Computed values

We ran DFT (r2SCAN) on a (0 0 1)-oriented surface of Ge2 Mn2 Sm1 (I4/mmm) and found that its specific surface energy is 1.35 J m-2.

When a (1 0 1)-oriented surface of stannite-type CuZn₂GaS₄ is calculated with r2SCAN+rVV10, the specific surface energy is 0.80 J m-2.

When the (20-25) surface of Fe4Rh3 (R-3m) is calculated with DFT (r2SCAN), the specific surface energy is 2.29 J m-2.

When the (140) surface of VFeSi (P-62m) is calculated with DFT (r2SCAN), the specific surface energy is 2.36 J m-2.

We ran DFT (r2SCAN) on the (10-10) surface of Lu4SnN3 (P63/mmc) and found that its specific surface energy is 1.42 J m-2.

When a (1 1 3̄)-oriented surface of Ho2 Mg1 O6 Ti1 (P2₁/c) is calculated with DFT (r2SCAN), the specific surface energy is 1.48 J m-2.

When a (1 1 4)-oriented surface of Al3 Fe3 Mn2 (Immm) is calculated with DFT (r2SCAN), the specific surface energy is 1.73 J m-2.

We ran DFT (r2SCAN) on a (3 1 1)-oriented surface of C15 ZrW₂ and found that its specific surface energy is 3.11 J m-2.

When a (0001)-oriented surface of Ru7 W1 (P6̄m2) is calculated with DFT (r2SCAN), the specific surface energy is 2.78 J m-2.

We ran DFT (r2SCAN) on a (2 3 0)-oriented surface of Ag2 Cd1 S3 Se1 Sn1 (Pc) and found that its specific surface energy is 0.34 J m-2.

We ran r2SCAN+rVV10 on a (1 1 0)-oriented surface of Ga1 La3 O1 (Pm3̄m) and found that its specific surface energy is 1.15 J m-2.

When a (1 1 0)-oriented surface of B2 Bi4 O9 (P2₁/c) is calculated with r2SCAN+rVV10, the specific surface energy is 0.75 J m-2.

When a (1 1 1)-oriented surface of N2 Na1 Ta1 (I4̄2d) is calculated with DFT (r2SCAN) (remark: may be polar), the specific surface energy is 1.81 J m-2.

When a (2 0 3)-oriented surface of N3 V32 (P2/m) is calculated with DFT (r2SCAN), the specific surface energy is 2.84 J m-2.

We ran DFT (r2SCAN) on a (0 0 1)-oriented surface of Cu1 Mn3 (C2/m) and found that its specific surface energy is 1.96 J m-2.

When the (110) surface of TlPaO3 (Pm-3m) is calculated with DFT (r2SCAN), the specific surface energy is 0.95 J m-2.

When a (2 2 1)-oriented surface of L12 Pt₃In is calculated with DFT (r2SCAN), the specific surface energy is 1.57 J m-2.

When a (1 0 0)-oriented surface of C1 Pt1 Zr3 (Pnma) is calculated with r2SCAN+rVV10, the specific surface energy is 2.35 J m-2.

When a (3 0 1)-oriented surface of As3 Rh1 (Im3̄) is calculated with r2SCAN+rVV10, the specific surface energy is 1.48 J m-2.

When a (0 1 0)-oriented surface of Ag2 Bi1 O3 (Pnn2) is calculated with r2SCAN+rVV10, the specific surface energy is 0.96 J m-2.

We ran DFT (r2SCAN) on a (202̄1)-oriented surface of kagome FeSn (P6/mmm) and found that its specific surface energy is 1.11 J m-2.

We ran DFT (r2SCAN) on the (121) surface of NbReSi (Ima2) and found that its specific surface energy is 2.60 J m-2.

When the (001) surface of FeAl3 (P42/mnm) (no spin) is calculated with r2SCAN+rVV10 (remark: may be polar), the specific surface energy is 2.22 J m-2.

When the (0001) surface of Ni2SnSe3 (P-3m1) is calculated with r2SCAN+rVV10, the specific surface energy is 0.47 J m-2.